DFT results

When the band of the rock of CH2 bonded to two Mo and N (mixed with the twist of CH2 bonded to two Mo and N; one mode per cell) at the reacting site after the step NMe2* → MeN=CH2* + H* (earlier: NMe2 is adsorbed alone) on bare molybdenum (110) substrate (1.1 nm² cell) is calculated with r2SCAN+rVV10 (remark: the product may have lower forms), the share of the named motion in the band is 71 %.
When the band of the wag of SiH2 bonded to two O (mixed with the antisymmetric Si-O stretch of O bonded to Ga and Si; one mode per cell) at the reacting site after the step O-H* + O-SiH2(NHtBu)* → (O)2SiH2* + tBuNH2 (earlier: SiH2(NHtBu)2 binds at O-H and loses NHtBu as tBuNH2) on a-InGaZnO₄ terminated by OH at an areal density of 6.9 nm⁻² (1.2 nm² cell) is calculated with r2SCAN+rVV10 (remark: one small patch, and a learned potential made the glass; the product may have lower forms), the share of the named motion in the band is 54 %.